{"formula": "Zn2InGa3", "sg": "C2/m", "xc": "r2SCAN", "average Bader volume of Zn [Å3]": 16.8, "average Bader volume of In [Å3]": 26.3, "average Bader volume of Ga [Å3]": 19.3}
{"formula": "NaTlN", "sg": "C2/m, No. 12", "xc": "r2SCAN", "average Bader volume of Na [Å3]": 9.9, "average Bader volume of Tl [Å3]": 35.1, "average Bader volume of N [Å3]": 17.9}
{"formula": "Hf8Zn2C3N3", "sg": "P-3m1", "xc": "r2SCAN", "average Bader volume of Hf [Å3]": 12.6, "average Bader volume of Zn [Å3]": 22.6, "average Bader volume of C [Å3]": 13.6, "average Bader volume of N [Å3]": 12.3}
{"formula": "C10H12IN3O6S", "sg": "P21/m, No. 11", "xc": "r2SCAN+rVV10", "average Bader volume of C [Å3]": 9.5, "average Bader volume of H [Å3]": 3.2, "average Bader volume of O [Å3]": 16.8, "average Bader volume of N [Å3]": 15.4, "average Bader volume of S [Å3]": 4.9, "average Bader volume of I [Å3]": 42.6}
{"formula": "UPu2S6", "sg": "Immm", "xc": "r2SCAN", "average Bader volume of U [Å3]": 18.7, "average Bader volume of Pu [Å3]": 18.6, "average Bader volume of S [Å3]": 24.7}
{"formula": "Ba2SiS4", "sg": "P21/c, No. 14", "xc": "r2SCAN+rVV10", "average Bader volume of Ba [Å3]": 26.8, "average Bader volume of Si [Å3]": 5.7, "average Bader volume of S [Å3]": 31.7}
{"formula": "Zr4Ru7P6", "sg": "Im-3m", "xc": "r2SCAN", "average Bader volume of Zr [Å3]": 12.4, "average Bader volume of Ru [Å3]": 15.3, "average Bader volume of P [Å3]": 15.6}
{"formula": "Mg2PtGa8", "sg": "P4/mmm", "xc": "r2SCAN", "average Bader volume of Mg [Å3]": 6.2, "average Bader volume of Pt [Å3]": 23.1, "average Bader volume of Ga [Å3]": 19.9}
{"formula": "Li3PaZr2Se6", "sg": "C2/m, No. 12", "xc": "r2SCAN", "average Bader volume of Li [Å3]": 3.9, "average Bader volume of Pa [Å3]": 20.9, "average Bader volume of Zr [Å3]": 15.3, "average Bader volume of Se [Å3]": 32.3}
{"formula": "KEuGe2O6", "sg": "C2/c, No. 15", "xc": "r2SCAN", "average Bader volume of K [Å3]": 19.6, "average Bader volume of Eu [Å3]": 15.5, "average Bader volume of Ge [Å3]": 8.0, "average Bader volume of O [Å3]": 16.3}
{"formula": "MnAuZn", "sg": "P-62m, No. 189", "xc": "r2SCAN", "average Bader volume of Mn [Å3]": 12.3, "average Bader volume of Au [Å3]": 21.9, "average Bader volume of Zn [Å3]": 13.6}
{"formula": "Sr(OH)Cl", "sg": "P63mc, No. 186", "xc": "r2SCAN", "average Bader volume of Sr [Å3]": 18.2, "average Bader volume of O [Å3]": 19.1, "average Bader volume of H [Å3]": 2.9, "average Bader volume of Cl [Å3]": 33.8}